First-principles data

Q: What does r2SCAN give for an In atom (with a share of the trapped electrons; neighbours O at 2.10, 2.10 and 2.17 Å; nearest metal Ga at 2.50 Å; 4.76 Å from the defect) at interstitial H (charge -1; as a hydroxyl; nearest metals Ga at 2.3 Å, Ga at 2.4 Å, Ga at 2.6 Å, Ga at 3.0 Å and In at 3.3 Å) in amorphous In-Ga mixed oxide with a molar In-to-Ga ratio of 1:2 (remark: not checked against measurements; a learned potential made the glass; metals trap two of the electrons, and in HSE06 such forms are almost never as stable as charge +1; without the cell's charged background, about 0.2 eV higher per unit of positive charge; with the core hole its sign may differ)?
A: The In 1s binding energy shift without final-state effects, relative to the In average in the defect-free film is 0.26 eV and the initial-state In 1s core-level binding energy shift relative to the same atom in the defect-free structure is -0.29 eV.

Q: What does r2SCAN give for an In atom (bonded to 5 O and 1 H; to 6 O without the defect; 2.02 Å from the defect) at an O vacancy holding one H (charge -1; as H on metal; the missing O was bonded to 1 In, 1 Ga and 1 Zn; nearest metals Ga at 1.7 Å, In at 2.0 Å, Zn at 2.2 Å, Ga at 3.2 Å and Ga at 3.7 Å) in amorphous In-Ga-Zn oxide (In:Ga:Zn = 1:4:1) (remark: not checked against measurements; a learned potential made the glass; metals trap two of the electrons, and in HSE06 such forms are almost never as stable as charge +1; without the cell's charged background, about 0.2 eV higher per unit of positive charge; with the core hole its sign may differ)?
A: The In 1s binding energy shift without final-state effects, relative to the In average in the defect-free film is 0.53 eV and the initial-state In 1s core-level binding energy shift relative to the same atom in the defect-free structure is 0.51 eV.